Calculated properties

We ran r²SCAN on Al₃Cu₇ (space group C2/m, No. 12) and found that its elastic constant (C46) is 12.0 GPa.